Simulation summary

tungstia in P-421m, shear strain of +1.5% between the [110] and [001] directions by HSE06@PBE -> calculated energy gap 2.80 eV; vs measured: WO3 (P21/c): band gap 2.8 eV (n-type)